Calculated properties

formula & symmetry & case & experiment & theory & remark & result \\
\hline
Ag10P2S8ICl3 & Cm, monoclinic & - & - & DFT (r2SCAN) & - & calculated bandgap 1.78 eV \\
(010) HfTi2N3 surface & Immm, orthorhombic & 6.5 Å thick & - & DFT-PBE & - & average distance from each atom to its closest neighbor 2.111 Å; slab thickness between the outermost nuclei 4.519 Å; smallest interatomic separation 2.026 Å \\
TaW2 & - & thin film exposing the (10-10) face, ~8 Å thick ({211} of the parent cubic lattice), outermost W replaced by Re & - & DFT (r2SCAN) & - & average DOS within approximately ±0.2 eV of the Fermi level 0.809 states/eV per atom \\
BaPbS2O8 & Pmc21 & neutral S vacancy (site 2 of 2), 24-atom cell & - & SCAN & - & net spin magnetization integrated over the cell 2 Bohr magnetons; highest spin magnetic moment among all atomic sites 0.839 Bohr magnetons \\
palladium thiophosphate & P-3m1, trigonal & two-dimensional structure, 3-layer & - & DFT (LDA) & - & hole conductivity effective mass (directional harmonic mean) 1.197 m_e \\
LiHgP & R3m, rhombohedral & (111) biaxial strain, ε∥ = +3% & - & DFT-PBE & - & unit cell dimension a 4.486 Å; lattice parameter c 10.50 Å \\
GaAlO3 & R32, rhombohedral & Zn replacing Al (ZnAl), 25% Zn-doped & - & DFT (r2SCAN) & - & unit cell dimension a 4.918 Å; lattice parameter c 13.36 Å; ⟨d⟩ from the doped site to its 6 NNs 2.055 Å; volumetric strain based on volume per atom 2.568 % \\
(001) TaW2Si6 surface & Fmmm, orthorhombic & 6.9 Å thick & - & DFT-PBE & - & average distance from each atom to its closest neighbor 2.556 Å; slab thickness between the outermost nuclei 4.790 Å; smallest interatomic separation 2.516 Å \\
CsI3 & Pnma & (001) surface, 5.2 Å film & - & PW91 & doubtful: it includes the strain energy of another functional's geometry & surface energy γ 0.06 J m⁻² \\
NiAs-type SnCu & - & Au replacing Cu (AuCu), 12.5% Au-doped & - & DFT (LDA) & - & average DOS within approximately ±0.4 eV of the Fermi level 0.319 states/eV per atom \\
AuSn2 & Fm-3m, cubic & - & AuSn2 (ε, orthorhombic, Pbca): formation enthalpy -42.5 kJ/mol, or -0.147 eV/atom & SevenNet-0 (machine-learned potential) & - & ΔEf -0.17 eV/atom \\
MoSeTe & P63mc, hexagonal & two-dimensional structure, 3-layer & - & PBE+D3(BJ) & - & calculated bandgap 0.20 eV \\